Computed values

formula & system & theory & remark & NQCC C_Q for ¹⁷O [MHz] \\
\hline
amorphous In-Ga-Zn oxide (In:Ga:Zn = 3:2:1) & O atom (bonded to 2 In, 1 Ga and 1 Zn; to 1 In, 1 Ga and 1 Zn without the defect; 3.46 Å from the defect) at an O vacancy holding one H (charge +1; as H on metal; the missing O was bonded to 1 In and 2 Ga; nearest metals Ga at 1.7 Å, Ga at 2.1 Å, In at 2.5 Å, Ga at 3.0 Å and Zn at 3.6 Å) & LAK on r2SCAN geometries & such values missed their lab check; a learned potential made the glass & 2.04 \\